| Crystal | Space group | Theory | Theoretical largest E$_g$ near the Fermi energy [eV] | Theoretical HOMO-LUMO gap [eV] |
|---|---|---|---|---|
| HfZr$_2$S$_4$Se$_2$ | #156 | r²SCAN+D3(BJ) | 0.859 | 0.859 |